Crystal; Symmetry; Functional; Remark; Energy of formation [eV/atom]
BaSrSc2Se6; Cm; optB88-vdW; doubtful: it includes the strain energy of another functional's geometry; -1.79
Al3 As4 Ga1 In2 Sb2; Cm, no. 8; DFT (PBEsol); -; -0.20
Cd1 H6 Ru1 Sr1; R3m, no. 160; AM05; -; -0.36
Ga1 Ge1 Na1; P63/mmc, no. 194; DFT (PBEsol); -; -0.13
Ba4 Ga1 In5 Si2; Imm2, no. 44; DFT (PBEsol); -; -0.41
AgAuBi2O4; C2/m; HSE06 hybrid DFT; -; -0.68
InB3P2Sb2; P3m1; WC; doubtful: it includes the strain energy of another functional's geometry; 0.26
ordered Mg0.25Zn0.75S; P-43m, no. 215; DFT-LDA; -; -1.04